First-principles data

We ran r2SCAN+rVV10 on ScGe₂SbSeS₄ [Cm] (remark: doubtful: the cell and its end members may not have kept one structure) and found that its ΔE_mix vs. Cm ScGe₂SbSe₅ and Cm ScGe₂SbS₅ is 6.238 meV atom⁻¹.